Computed values

crystal	space group	method	formation energy per atom [eV atom⁻¹]
Al1 As1 In3 Sb3	R3m, #160	DFT-PBEsol	-0.1